compound	space group	system	functional	remark	result
Hf2Si	I4/mcm, #140	Si-rich by 0.2 at.%	r2SCAN + dilute-defect thermodynamics	this method missed its lab check on diffusion in compounds; a lower path may exist	effective activation energy for Si-vacancy-mediated diffusion in the basal plane at 300 °C (formation + migration) 10.93 eV; effective activation energy for diffusion in the basal plane via the Hf antisite-vacancy pair at 300 °C (formation + migration) 16.18 eV; effective activation energy for diffusion in the basal plane via the Si antisite-vacancy pair at 300 °C (formation + migration) 5.08 eV; effective Ea of diffusion by the divacancy mechanism at 300 °C, basal plane, sum of formation and migration energies 8.80 eV; in-plane (basal) effective diffusion activation energy for interstitial Hf at 300 °C, sum of formation and migration energies 8.77 eV; in-plane (basal) effective diffusion activation energy for interstitial Si at 300 °C, sum of formation and migration energies 4.51 eV
HfSi2	Cmcm, #63	Hf-rich by 0.2 at.%	PBEsol + dilute-defect thermodynamics	the same calculation in r2SCAN missed its lab check on diffusion in compounds	sum of effective vacancy formation and migration energies for Si vacancy diffusion along b at 300 °C 1.75 eV; Q_eff ∥ b (300 °C, Hf antisite-vacancy pair, formation + migration) 2.69 eV; effective Arrhenius activation energy at 300 °C for interstitial diffusion of Si along [010], defect formation included 5.66 eV
ScSi	Cmcm	0.2 at.% excess Si	PBEsol + dilute-defect thermodynamics	the same calculation in r2SCAN missed its lab check on diffusion in compounds; a lower path may exist	sum of effective vacancy formation and migration energies for Si vacancy diffusion along b at 300 °C 7.66 eV; Q_eff ∥ b (300 °C, Si antisite-vacancy pair, formation + migration) 2.74 eV; Q2V,eff (∥ b, 300 °C), E_f,2V + Em,2V 5.77 eV; effective Arrhenius activation energy at 300 °C for interstitial diffusion of Si along [010], defect formation included 3.66 eV
NbSi2	P6222, #180	Si-rich by 0.2 at.%	PBEsol + dilute-defect thermodynamics	the same calculation in r2SCAN missed its lab check on diffusion in compounds	Q_eff (Si vacancy, ∥ c, 300 °C), formation plus migration 4.42 eV; total effective activation energy Qc for diffusion parallel to the c axis by the Nb antisite/vacancy defect pair at 300 °C, sum of formation and migration terms 10.35 eV; c-axis effective activation energy for diffusion mediated by Nb interstitials at 300 °C, E_f + Em 8.97 eV; c-axis effective activation energy for diffusion mediated by Si interstitials at 300 °C, E_f + Em 2.79 eV